DFT results

| compound | space group | system | functional | remark | E_vac − E_CBM [eV] |
|---|---|---|---|---|---|
| Cr2Cl3Br3 | - | sheet | MS2 | doubtful | 4.18 |
| AlH3 | Pnnm | (010) surface, 11.0 Å film | DFT (PBE) | - | 3.36 |